gas-phase reaction Os(PF3)3 → Os(PF3)2 + PF3; PBE0-D3(BJ) (remark: this method missed its lab check; a ground state's spin is unsure); BDE_298 213.4 kJ mol⁻¹; ΔS_rxn at 298 K and 1 bar 167 J/(mol K)
β-Si3N4(0001) with a mixed termination of 6.0 NH2 nm⁻² and 6.0 NH nm⁻², etch step (*N)2(*NH)SnF + HF(g) + H2O(g) → (*N)2SnF2···*NH2 + H2O(g) (HF adding across the Sn-N back bond (to *NH), with H2O as the proton's relay; Sn in place of the reacting Si atom), cell area 1.50 nm²; rev-vdW-DF2//r2SCAN+rVV10 (remark: r2SCAN+rVV10 missed its lab check on barriers; a lower path may exist); activation energy from the adsorbed state 1.02 eV; ΔE‡ measured from the separated reactants -0.26 eV; reverse barrier from the adsorbed products 1.28 eV